At the rev-vdW-DF2 level, the band of the bend of OH bonded to Si (mixed with the Si-O stretch of OH bonded to Si; the lower in wavenumber of 2 such; 3 modes per cell) at the reacting site before the step O-H* + SiH3(NiPr2) → O-SiH3* + HNiPr2 on α-cristobalite SiO2(101) with 4.9 single silanols per nm² (1.6 nm² cell) (remark: not checked against measurements) shows an infrared intensity (per cell, field normal to the surface) of 190 km/mol.
At the rev-vdW-DF2 level, the reaction Sc(CH3CH(CH2)CH3)I2* + H* → ScI2* + CH3CH(CH3)CH3* on Al/Sc-terminated Al3Sc(111) (remark: the saddle is only one stage's, and another may be higher; DFT didn't follow the whole path) shows a Sc-C distance in the transition state (breaking bond) of 2.28 Å, a C-H distance in the transition state (forming bond) of 1.66 Å, a magnitude of the transition state's imaginary frequency (rigid slab) of 980 cm-1, a net Bader charge on the adsorbate in the transition state of -0.65 e and a zero-point correction to the forward barrier of -0.01 eV.
According to harmonic transition-state theory on RPBE//rev-vdW-DF2, SiF₃CH₃* -> SiF₂CH₃* + F* on RhSi(011) with the MnP structure, Si-terminated, in the b < a < c setting (remark: the reactant is unbound in this method, so this means little) has a log10 of the forward rate constant in s⁻¹ (200 °C) of 0.3, a log10 of the forward rate constant in s⁻¹ (300 °C) of 2.3 and a log10 of the forward rate constant in s⁻¹ (400 °C) of 3.8.
According to PBEsol, fluorine segregated at the Mo(110)∥Ru(0001) coincidence interface (solute coverage 1 atom per 1.05 nm², 15:16 coincidence cell, 24.7° rotation, Ru strained 3% and 0.9%) (remark: the same calculation in r2SCAN missed its lab check; an idealized interface, with no sites tried inside the Ru) has a Rice-Wang change in the work of separation per solute atom (negative if embrittling) (solute on the Ru fracture surface) of -2.98 eV.
According to RPBE on r2SCAN+rVV10 geometries, one Y atom on suspended single-layer 1H-WS₂ with two vertically aligned S vacancies, one per face (remark: the same calculation in r2SCAN+rVV10 missed its lab check) has a binding energy (at its deepest site, against the free atom, positive if bound) of 3.88 eV, an energy relative to the free atom (at the transition state for passing through) of 1.90 eV, an energy relative to an adatom on the pristine sheet (at its deepest site) of -2.64 eV and an energy relative to an adatom on the pristine sheet (at the transition state for passing through) of 3.13 eV.
According to r2SCAN+rVV10, one Rh atom on free-standing monolayer h-BN with a four-atom hole (one N and its three neighbours) whose 6 rim atoms are replaced by O (remark: this method missed its lab check) has a binding energy (at its deepest site, against the free atom, positive if bound) of 0.84 eV, an energy relative to the free atom (at the transition state for passing through) of -0.55 eV, an energy relative to bulk Rh (at its deepest site) of 4.95 eV, an energy relative to bulk Rh (at the transition state for passing through) of 5.24 eV, an energy relative to an adatom on the pristine sheet (at its deepest site) of 0.16 eV and an energy relative to an adatom on the pristine sheet (at the transition state for passing through) of 0.45 eV.
According to r2SCAN-D4//PBE0-D3(BJ), the gas-phase reaction W(O)HF3 → WOF2 + HF (remark: not checked against measurements) has a reaction enthalpy at 298 K of 224.3 kJ/mol.
At the r2SCAN+rVV10 level, a Si dangling bond (backed by three C) near the interface of Al2O3 on 4H-SiC(0001) (0.8 Å into the 4H-SiC from interface 1, the Si face, (0001), of 4H-SiC against Al2O3, total charge 0, reaction: Si• + H2O → Si-OH + H) (remark: one path at one site in one model; an end point may not be fully relaxed; the path dips below its end; more than one step, with one saddle converged; not checked against measurements) shows a reverse barrier of 0.75 eV.
According to r2SCAN+rVV10, the etch step F2(g) → F (on a further Si and a further Si) + F (on the site's neighbour Si), with the surface's Si-Si parted (the first reaction of F2 near the C-Si back bond of (*Si)2(*SiF)CF; C in place of the reacting Si atom) on dimerized Si(100)-(2×1) with one terminal Si-F bond per dimer atom (simulation cell of 1.18 nm²) has a change in the cell's outward dipole (at the transition state, from the surface before the step) of -0.02 e Å, a Hirshfeld charge of the reacting Si atom (at the transition state) of 0.07 e, a Hirshfeld charge of the reacting C atom (at the transition state) of -0.12 e and a change in the cell's outward dipole (with the products adsorbed, from the surface before the step) of 0.00 e Å.
According to r2SCAN, an atom of chlorine replacing aluminum at the coincidence interface joining the (110) face of RuAl to the (0001) face of titanium (substituting on the most open Al site, one solute atom per 1.26 nm², matched at 10:18 surface cells, rotated by 5.3°, Ti strained by -2.2% and -4.2%) (remark: not checked against measurements; an idealized interface, with no sites tried inside the Ti) has a segregation energy from a substitutional site in bulk RuAl (negative if bound) of -1.02 eV.
At the CCSD(T)//ωB97X-D3(BJ) level, the gas-phase DEA reaction SnOI₂ + e⁻ → SnOI + I⁻ (remark: not checked against measurements) shows a thermochemical threshold energy at 0 K of -1.02 eV.
According to ωB97M-V//ωB97X-D3(BJ), the gas-phase dissociation Zn(dmae)2⁻ → Zn(dmae) + dmae⁻ (dmae: 2-dimethylaminoethoxo) (remark: not checked against measurements; the ion is at best metastable; a dipole-bound anion wouldn't show in this basis) has a dissociation energy at 0 K of 2.02 eV.
According to r2SCAN+rVV10, an orthorhombic (Pca2_1) Hf₀.₅Zr₀.₅O₂(001) ferroelectric capacitor with W(110) electrodes at zero bias (8 cation planes thick, ordered alloy, bcc W strained to fit the film, abrupt single-domain model, polarization counted from cubic fluorite, with 1/6 O removed for each outermost cation at its top interface, polarized away from the top interface) (remark: not checked against measurements) has an out-of-plane zero-field polarization of the structure in the film's middle (counted from cubic fluorite) of 59.3 μC/cm², an electric displacement field in the film's middle of 60.1 μC/cm², an out-of-plane strain in the film's middle (relative to the bulk at the same in-plane lattice) of -0.3 % and a mean out-of-plane polar cation-anion offset in the bulk of 0.29 Å.
According to RPBE, a normal Si-Si bond close to the Si(001)/SiO₂ interface in model 3 (1.6 Å into the Si from interface 1, total charge 0, reaction: Si-Si + H2 → Si-H + H-Si) (remark: one path at one site in one model; the reactants have a lower arrangement; not checked against measurements) has a forward barrier of 1.49 eV and a reaction energy (final less initial state) of 0.07 eV.
According to LAK on r2SCAN geometries, an O atom (bonded to 1 In, 2 Ga and 1 Zn; 3.58 Å from the defect) at an O vacancy (charge 0; the missing O was bonded to 2 Ga and 1 Zn; nearest metals Zn at 1.4 Å, Ga at 1.6 Å, Ga at 2.6 Å, Ga at 3.2 Å and Zn at 3.5 Å) in amorphous InGaZnO₄ generated with a cooling rate of 3 K/ps (remark: such values missed their lab check; a learned potential made the glass) has a quadrupole coupling C_Q of ¹⁷O of 3.52 MHz.
At the DD-PBE0 on HSE06 geometries level, hafnium-site tantalum (Ta_Hf) in m-HfO₂ (charge 0, spin 1/2, about C1 symmetry, nucleus: O with 1 Ta at 2.01 Å and 2 Hf at 2.07 to 2.13 Å, 2.01 Å from the atom with the most spin) shows an isotropic ¹⁷O hyperfine coupling a of 4.29 MHz, an axial ¹⁷O hyperfine coupling b (A∥ = a + 2b) of -3.04 MHz, a quadrupole coupling eQVzz/h of ¹⁷O of -1.50 MHz and a net spin on the atom (in its Voronoi cell) of 0.031 electrons.
According to harmonic transition-state theory on optB88-vdW//rev-vdW-DF2, the reaction CH2NH* → CHNH* + H* on Si-terminated tetragonal WSi2(112) (remark: the same calculation in rev-vdW-DF2 missed its lab check on barriers) has a log10 of the forward rate constant in s⁻¹ (200 °C) of 2.0, a log10 of the forward rate constant in s⁻¹ (300 °C) of 3.9, a log10 of the forward rate constant in s⁻¹ (400 °C) of 5.3, a log10 of the backward rate constant in s⁻¹ (300 °C, per site at unit coverages) of 5.1 and a log10 of the reaction probability per collision from the gas (300 °C) of 0.0.
According to r2SCAN+rVV10, O₃ on clean Cu₂O(111) (molecularly adsorbed at 0.81 per nm²) (remark: the gap nearly closes, so it's sensitive to the cell and method; distant slab atoms move, so it may depend on the cell's size; the surface is metastable, as it has a lower form) has a deformation energy of the surface of 0.48 eV, a deformation energy of the adsorbate of 0.78 eV, an interaction energy of the deformed adsorbate and surface of -3.94 eV, a nonlocal dispersion term of the adsorption energy of -0.22 eV, a zero-point energy change on adsorption of 0.04 eV and a highest harmonic wavenumber of the adsorbate of 939 cm-1.
According to rev-vdW-DF2, SiI₃N(C(CH₃)(NCH₃))(CH₃)(ads) on Ni₂Si(100) with Ni surface termination (δ phase, axis convention b < a < c) (remark: this method missed its lab check; a lower, chelated state may have been missed; some starts fell apart, so it may be short-lived) has an adsorption energy (negative if bound) of -2.00 eV and a formation energy (against CH4(g), NH3(g), SiH4(g), HI(g) and H2(g)) of -0.17 eV.
According to r2SCAN ΔSCF on r2SCAN+rVV10 geometries, a Cl atom (in Cl3Si; bonded to Si; one of 2 alike) of reacted SiCl4 (split into Cl3Si (on Al and O) and Cl (on Al)) on pristine α-Al₂O₃(0001) (coverage 0.73 × 10¹⁴ cm⁻²) (remark: not checked against measurements; other products may be lower) has a core-level Cl 2p3/2 binding-energy shift (relative to Cl bonded to Si in gaseous SiCl4) of -1.60 eV, an initial-state part of the Cl 2p3/2 shift (relative to Cl bonded to Si in gaseous SiCl4) of -0.71 eV and a final-state (screening) part of the Cl 2p3/2 shift (relative to Cl bonded to Si in gaseous SiCl4) of -0.89 eV.
At the r2SCAN with HSE06 band edges level, an interstitial zinc atom (Znᵢ) in C-type Dy₂O₃ (remark: a lower state may be missing) shows a zero phonon line (hole capture at charge 0) of 3.91 eV, a relaxation energy (hole capture at charge 0) of 1.26 eV, a mean phonon energy (hole capture at charge 0) of 50 meV, a lower bound on the Huang Rhys factor (hole capture at charge 0) of 24.9, a classical barrier to nonradiative capture (hole capture at charge 0) of 1.40 eV and an emission width at 300 K (hole capture at charge 0) of 0.68 eV.
At the r2SCAN level, γ-TiCu [P4/nmm] (remark: not checked against measurements) shows an electron-phonon coupling constant λ of 0.312, a transport electron-phonon coupling constant λ_tr (along a) of 0.324, a transport electron-phonon coupling constant λ_tr (along c) of 0.319 and a logarithmic average phonon energy ω_log of 19.7 meV.
According to rev-vdW-DF2, an ordered monolayer of the phosphonic acid C2H7O3P (R-PO(OH)2 → RPO3H* + ½ H2, R = ethyl) on unmodified copper (100) (molecular coverage 4.51 nm⁻², 2 per periodic cell) (remark: not checked against measurements) has a reaction energy per molecule (from the uncoated surface and the gas, negative if favourable) of -1.76 eV, a reaction energy per area (from the uncoated surface and the gas, negative if favourable) of -8.0 eV/nm² and a work function of the uncoated surface of 4.81 eV.
According to r2SCAN, a boron monovacancy (V_B) in cubic BAs (lowest-energy configuration for each charge state) (remark: the spin is unsure; not checked against measurements) has a transition level above valence band (0/-1) of 0.46 eV, a pressure coefficient of the transition level's height above the valence band (0/-1) of -7 meV/GPa and a pressure coefficient of the transition level's depth below the conduction band (0/-1) of 0 meV/GPa.